First-principles data

With HISS, we obtain for aluminum substituting for indium near the interface of amorphous HfO2 on amorphous In2O3 (z = 6.7 Å into amorphous In2O3, with z = 0 at interface 1) (remark: one site in one model; shallow levels aren't counted) a thermodynamically stable charge state for all Fermi levels in the gap of amorphous In2O3 of 0.00 e.